Computed values

orthorhombic GaSi3P (Pmn21) by r2SCAN => ΔHf -0.2 eV per atom
hexagonal NaZn4SbTe3 (P63mc) by r2SCAN => ΔHf -0.5 eV per atom
TlGeI2Br (Pc) by r²SCAN+rVV10 => ΔHf -0.5 eV per atom
Yb2Bi (P63/mmc) by r2SCAN => ΔHf -0.7 eV per atom
monoclinic SbBO3 (P21/c) by PBEsol => ΔHf -1.8 eV per atom
rhombohedral TlVO3 (R-3) by HSE06+D3 => ΔHf -1.8 eV per atom
CaSiN2 (I-42d) by r2SCAN => ΔHf -1.4 eV per atom
trigonal Ti4In2CN (P-3m1) by r2SCAN => ΔHf -1.0 eV per atom